DFT results

We ran r²SCAN+D3(BJ)-ATM on Bi6Sb2SeSTe10 (P1) (remark: doubtful: it includes the strain energy of another functional's geometry) and found that its energy of mixing ΔE_mix (reference states: Bi₃SbSeTe₅ and Bi₃SbSTe₅, both in space group Cm) is 0.058 meV per atom.